| compound | case | theory | remark | result |
|---|---|---|---|---|
| initially bare Cu(110), after adsorbing 1.4 S per nm² | 0.72 nm² cell | r2SCAN+rVV10 | from a provisional projection | mean ICOHP in the starting surface of the copper–copper back bonds that remain intact, surface Cu subsequently bonded to 1 added S -0.90 eV; back-bond strength as mean ICOHP after modification, intact Cu–Cu bonds of surface Cu bonded to 1 added S -0.82 eV |
| Rh adatom on pristine freestanding monolayer h-BN | - | RPBE on r2SCAN+rVV10 geometries | the same calculation in r2SCAN+rVV10 missed its lab check | adsorption energy at the most stable site, relative to the isolated atom (positive = bound) 0.59 eV; energy at the penetration transition state, referenced to the free atom 4.60 eV |